HBr adsorbed on Ir(111), with a quarter layer of O in fcc hollows (2×2) (coverage 0.98 per nm², intact) was studied in r²SCAN+rVV10 (remark: at best metastable, as a reacted form is lower in r2SCAN+rVV10), where its shortest bond from adsorbate Br to surface Ir equals 2.62 Å, its shortest hydrogen bond (Br-H···O, from the adsorbate's H to the acceptor) equals 1.93 Å and its largest change in Br-H bond length on adsorption equals 0.038 Å.
Within ωB97M-V//ωB97X-D3(BJ), the gas-phase dissociation InMe2(hfac)⁻ → InMe(hfac) + CH3⁻ (hfac: hexafluoroacetylacetonato) (remark: not checked against measurements) is found to have a dissociation energy at 0 K of 4.53 eV.
the reaction CH2C(C)OH* → CHC(C)OH* + H* on Rh(211) was studied in optB88-vdW//rev-vdW-DF2 (remark: the same calculation in rev-vdW-DF2 missed its lab check), where its activation barrier from the adsorbed reactant equals 0.36 eV.
Within LC-ωPBE-D3(BJ)/SMD//B3LYP-D4, the attack of NH3(aq) that breaks the Si–N bond of Si(OH)3-N(SiH3)2 (a cluster representing silicon nitride) (3 further explicit waters, etchant at 1 mol/L, associative path) (remark: this method missed its lab check; the change with temperature is unreliable; ωB97M-V's Si-N barriers are far below those from measured etch rates) is found to have a log10 of the Eyring rate per bond in s⁻¹ (80 °C, 1 mol/L of etchant) of -6.0.
the reaction Al(C2H5)2* + ScBr3* → Al(C2H5)2Br* + ScBr2* on the Al/Sc-terminated Al3Sc(111) surface was studied in rev-vdW-DF2 (remark: this method missed its lab check), where its activation barrier from the separately adsorbed reactants equals 1.25 eV.
Within ωB97M-V//ωB97X-D3(BJ), the gas-phase dissociation Ru(CO)4(SMe2)⁻ (in loosely held pieces) → Ru(CO)4⁻ + Me2S (remark: not checked against measurements) is found to have a dissociation energy at 0 K of 0.27 eV.
Within ωB97M-V//r²SCAN+rVV10, atomic Cl adsorbed on hydroxylated β-Ga2O3(010), with 5.8 terminal OH and 5.8 bridging OH per nm² (coverage 0.73 per nm²) (remark: not checked against measurements) is found to have an adsorption energy (negative if bound) of -0.51 eV and an adsorption energy (against half a free Cl2 molecule) of 0.74 eV.
the NH3* + F* -> NH2* + HF* step on the Si-terminated tetragonal MoSi2(112) slab was studied in harmonic transition-state theory on r²SCAN+rVV10//rev-vdW-DF2 (remark: the same calculation in rev-vdW-DF2 missed its lab check on barriers; a lower minimum than the products' lies just after the saddle), where its log10 of the backward rate constant in s⁻¹ (300 °C, per site at unit coverages) equals 12.8.
Gd on Si's site in ZrSiO4 (I41/amd) was studied in DD-RSH-CAM (remark: the carriers may be the host's own; a charge may not be stable; this method missed its lab check; 4f levels left out), where its transition level above valence band (+3/+2) equals 1.13 eV and its transition level below conduction band (+3/+2) equals 6.85 eV.
Within B2GP-PLYP-D3(BJ)//ωB97X-D3(BJ), the reaction CH2SH(g) + e⁻ → CH2⁺(g) + SH(g) + 2e⁻ (parent molecule: sulfanylmethyl radical) (remark: not checked against measurements) is found to have a thermochemical threshold energy at 0 K of 14.01 eV.
Within ωB97M-V//r²SCAN+rVV10, the reaction MoCl5 → MoCl4* + Cl* on amorphous HfO2 with 6.7 OH/nm² (1.19 nm² cell) (remark: r2SCAN+rVV10 missed its lab check on barriers; one patch of a glass that a learned potential made; other bonds change too) is found to have a transition-state energy (relative to the separated reactants) of -2.74 eV.
the reaction COH* → OH* + C* on Sc/Si-terminated ScSi(010) (axes c < a < b) was studied in optB88-vdW//rev-vdW-DF2 (remark: the same calculation in rev-vdW-DF2 missed its lab check; the program warned about an electronic state; no saddle, as the path falls straight to the products), where its energy of the proposed path's top above the adsorbed reactant equals 0.01 eV.
vacancy-compensated Al-doped Pca2₁ HfO2, Al on 18.8% of cation sites and vacancies on 4.69% of O sites (stress-free, one quasi-random Hf26Al6O61 cell) was studied in r²SCAN+rVV10 (remark: not checked against measurements; the polar phase is strongly distorted), where its lattice constant a equals 5.203 Å, its lattice constant b equals 4.953 Å and its lattice constant c equals 5.017 Å.
Within r²SCAN+rVV10, polar orthorhombic (Pca21) Hf0.5Zr0.5O2 with Ga on 12.5% of the cation sites and compensating vacancies on 3.12% of the O sites ((001) film at 0% biaxial strain, one quasi-random Hf14Zr14Ga4O62 cell, single domain, axis 1 the long one and 3 along the polarization as counted from fluorite) is found to have a clamped-ion piezoelectric constant e33 of 0.44 C/m², an internal-strain part of the piezoelectric constant e33 of -1.72 C/m² and a clamped-ion elastic constant C33 of 437 GPa.
Within transition-state theory on optB88-vdW//r²SCAN+rVV10, the reaction [C2H3O2]* + HfCp(OMe)3 → OMe* + [C2H3O2]Hf(C5H5)(OMe)2 (HfCp(OMe)3 = (cyclopentadienyl)trimethoxohafnium) at a full inhibitor layer of acetic acid (bound by AcOH + NH2* → C2H3O2* + NH3; 4.3 per nm²) on a-Si3N4 with 4.3 NH2/nm² and 4.3 NH/nm² (1.16 nm² cell, gas at 10 Pa) (remark: not checked against measurements; a higher saddle may lie on the way; from a constrained structure, not a true saddle; its edge-sharing tetrahedra may be unusually reactive; one patch of a glass that a learned potential made; the slab has a lower form; with estimated vibrations) is found to have a log10 of the rate constant of the reaction from the adsorbed state in s⁻¹ (250 °C) of -0.9.
Within r²SCAN+rVV10//rev-vdW-DF2, the reaction Ti(N(CH3)2)2Cl2* + AlCl3* → Ti(N(CH3)2)2Cl* + AlCl4* on Al-terminated Al3Ti(110) (remark: this method puts whole depositions too far uphill) is found to have a reaction energy (each species adsorbed separately) of 0.52 eV.
Within LAK + Boltzmann transport with a constant mean free path, shandite-type Ni3In2S2 (r2SCAN structure) (remark: the same calculation in r2SCAN missed its lab check; so anisotropic that a polycrystal's value can lie far from the mean) is found to have an ordinary weak-field Hall coefficient at 295 K (negative if electron-like) (field along a) of -2.73 ×10⁻¹⁰ m³/C, an ordinary weak-field Hall coefficient at 295 K (negative if electron-like) (field along c) of 2.62 ×10⁻¹⁰ m³/C and an ordinary weak-field Hall coefficient at 295 K (negative if electron-like) (averaged over directions) of -0.947 ×10⁻¹⁰ m³/C.
Within scalar-relativistic r²SCAN, a single gas-phase pair of neutral Mn and Ga atoms (lowest electronic state found, spin-unrestricted) is found to have an expectation value of S² (0.25 Å apart) of 0.00, an expectation value of S² (0.3 Å apart) of 0.00, an expectation value of S² (0.35 Å apart) of 0.00, an expectation value of S² (0.4 Å apart) of 0.00, an expectation value of S² (0.45 Å apart) of 0.00 and an expectation value of S² (0.5 Å apart) of 0.00.
Within r²SCAN, an O atom (bonded to 1 In and 2 Zn; 2.75 Å from the defect) at interstitial H (charge -1; as H on metal; nearest metals In at 1.8 Å, Zn at 2.0 Å, In at 2.8 Å, In at 2.9 Å and Ga at 2.9 Å) in amorphous In-Ga-Zn oxide (In:Ga:Zn = 2:1:1) (remark: not checked against measurements; a learned potential made the glass; usually not the lowest form at this charge; without the cell's charged background, about 0.2 eV higher per unit of positive charge; with the core hole its sign may differ) is found to have an initial-state O 1s binding-energy shift (relative to its element's mean in the defect-free film) of -0.42 eV and an initial-state O 1s binding-energy shift (relative to the same atom without the defect) of 0.05 eV.
an isolated pair of neutral Ru and Tl atoms (lowest electronic state found, head-on collision, by centre-of-mass energy) was studied in scalar-relativistic Hartree-Fock (remark: not checked against measurements), where its distance of closest approach (at 300 eV) equals 0.994 Å, its distance of closest approach (at 1000 eV) equals 0.748 Å and its distance of closest approach (at 3000 eV) equals 0.548 Å.
Within PW6B95-D3(BJ)//ωB97X-D3(BJ), the product complex of the gas-phase ligand exchange Al(CH3CH(CH3)O)(CH3)2 + Si2H6 → AlH(CH3)2 + CH3CH(CH3)OSiH2SiH3 (singlet) (remark: not checked against measurements) is found to have an enthalpy at 298 K relative to the separated reactants of -35.9 kJ/mol.
Within r²SCAN+rVV10, a single Ru adatom on monolayer MoS2 is found to have a distance to the nearest S atom (at its lowest site) of 2.24 Å, a height above the clean surface's outermost atom (at its lowest site) of 1.20 Å, a Bader charge (at its lowest site) of 0.42 e and a magnitude of its Hirshfeld spin moment (at its lowest site) of 1.29 μB.
The reaction Sn(acac)2* + F* + Hacac(g) → Sn(acac)3* + HF(g) at a top Sn atom (originally bonded to 6 F) on SnF4(001) (1.65 nm² cell) was studied in HSE06-D3(BJ)//r²SCAN+rVV10 (remark: not checked against measurements; a state may be metastable; crowded by its periodic images), where its reaction energy of the ligand's uptake equals 0.53 eV.
A lanthanum monovacancy (V_La) in rhombohedral lanthanum aluminate (in its lowest form at each charge) was studied in HSEsol (remark: rough, as the host's stress is far from linear; not checked against measurements), where its pressure coefficient of the transition level's height above the valence band (-2/-3) equals 1 meV/GPa and its pressure coefficient of the transition level's depth below the conduction band (-2/-3) equals -12 meV/GPa.
The etch step (*Si)2(*SiH)SiH + HF(g) + NH3(g) → (*Si)2(*SiH)SiF + H2(g) + NH3(g) (HF replacing H, with NH3 as the proton's relay) on (2×1)-reconstructed Si(100) carrying one H on every dimer atom (1.18 nm² cell) was studied in r²SCAN+rVV10 (remark: the saddle covers only a later part of the step), where its zero-point correction to the activation barrier (from the adsorbed state) equals -0.07 eV and its zero-point correction to the transition-state energy (relative to the separated reactants) equals 0.09 eV.
Within DD-RSH-CAM, an oxygen atom occupying an arsenic lattice site (O_As) in CuAu-ordered Ga0.5Al0.5As (an ordered alloy) (remark: this method missed its lab check) is found to have a highest stable charge of 1 e and a lowest stable charge of -1 e.
splitting of Si(OH)3–CH3 (a cluster mimicking low-k organosilica) at the Si–C bond by H3PO4 under aqueous conditions (3 further explicit waters, etchant at 1 mol/L, dissociative path) was studied in r²SCAN-D4/SMD//B3LYP-D4 (remark: this method missed its lab check), where its Gibbs energy of the reactant complex relative to the separated reactants (25 °C) equals 8.6 kJ/mol, its Gibbs energy of the first transition state relative to the separated reactants (Si-C breaks and 2 H transfers, 25 °C) equals 148.5 kJ/mol, its Gibbs energy of the intermediate relative to the separated reactants (with the bond broken and nothing in its place, 25 °C) equals 124.9 kJ/mol, its Gibbs energy of the second transition state relative to the separated reactants (Si-O forms and 4 H transfers, 25 °C) equals 137.4 kJ/mol and its Gibbs energy of the product complex relative to the separated reactants (25 °C) equals -79.0 kJ/mol.
MoOCl4 adsorbed on a-MoO3 surface (4.1 OH nm⁻²) representing the native oxide of molybdenum (1.46 nm² cell, gas at 10 Pa) was studied in transition-state theory on rev-vdW-DF2//r²SCAN+rVV10 (remark: not checked against measurements; one patch of a glass that a learned potential made), where its log10 of the equilibrium fractional coverage by the intact molecule, ignoring reactions (250 °C) equals -6.5.
gaseous WF2Cl4 (name: tetrachlorodifluorotungsten) was studied in ωB97M-V//ωB97X-D3(BJ), where its W 5d share of the extra electron's orbital in the relaxed anion equals 61 %, its Cl 3p share of the extra electron's orbital in the relaxed anion equals 36 % and its root-mean-square radius of the extra electron's orbital in the relaxed anion equals 1.8 Å.
Within HSE06 on r²SCAN geometries, an O atom (bonded to 2 In and 2 Ga; 2.83 Å from the defect) at an O vacancy holding one H (charge +1; as H on metal; the missing O was bonded to 1 In, 1 Ga and 1 Zn; nearest metals Ga at 1.7 Å, Zn at 2.1 Å, In at 2.3 Å, Zn at 2.8 Å and Zn at 3.0 Å) in amorphous InGaZnO4 (remark: such values missed their lab check; a learned potential made the glass) is found to have a quadrupole coupling C_Q of ¹⁷O of 1.92 MHz.
A Ga atom (neighbours O at 1.79, 1.84 and 1.85 Å; H at 1.60 Å; nearest metal Ga at 2.83 Å; 1.6 Å from the defect) at interstitial H (charge -1; as H on metal; nearest metals Ga at 1.6 Å, Zn at 1.8 Å, Ga at 2.9 Å, Ga at 3.2 Å and Zn at 3.2 Å) in amorphous GaZnO_x (Ga/Zn = 2/1) was studied in LAK ΔSCF on r²SCAN geometries (remark: not checked against measurements; a learned potential made the glass; usually not the lowest form at this charge; includes a lasting rearrangement of the glass; without the cell's charged background, about 0.2 eV higher per unit of positive charge), where its core-level Ga 2p binding-energy shift (relative to its element's mean in the defect-free film) equals 0.16 eV.
Within DD-PBE0, O-site F in amorphous In-Zn mixed oxide ([In]:[Zn] = 5:1) (at an O site originally bonded to In at 2.09 Å, In at 2.10 Å, In at 2.16 Å, Fermi level at the conduction band minimum, against ½F2 and ½O2) (remark: a learned potential made the glass; not checked against measurements; one site in one model; may include the glass's own relaxation; the ion has left its site, so it's more like an interstitial near a neutral vacancy) is found to have a formation energy (charge -1) of 0.60 eV.